LAK on r²SCAN geometries gives an In atom (bonded to 4 O; to 5 O without the defect; 2.74 Å from the defect) at an O vacancy (charge 0; the missing O was bonded to 2 In, 1 Ga and 1 Zn; nearest metals In at 1.8 Å, Zn at 1.9 Å, Ga at 2.2 Å, In at 2.7 Å and Zn at 3.2 Å) in InGaZnO4 with an amorphous structure (remark: such values missed their lab check, which had only other elements; a learned potential made the glass; the sign means little, as η is near 1) a C_Q(¹¹⁵In) of 254 MHz.